Computed values

Y3CoRu2 (P4/mmm) / r2SCAN / nearest neighbours (Y–Ru): 2.92 Å / nearest neighbours (Y–Co): 2.94 Å
orthorhombic YPdPtAu (Pmmm) / r2SCAN / bulk modulus: 151 GPa
monoclinic Cs2Rb3AtO6 (C2/m) / r2SCAN / electron density of states mass: 0.74 m_e / effective density of conduction states at 300 K: 1.6e+19 per cm³ / distance to the next conduction band: 2.92 eV / hole mass: 8.7 m_e / hole density of states mass: 17 m_e / effective density of valence states at 300 K: 1.7e+21 per cm³
BaNiFeF7 (Cc) / r2SCAN+U shifted to the HSE06 gap / refractive index at 589 nm (nearly perpendicular to the ab plane): 1.59 / refractive index at 589 nm (along b): 1.61 / refractive index at 589 nm (at 10° from a): 1.63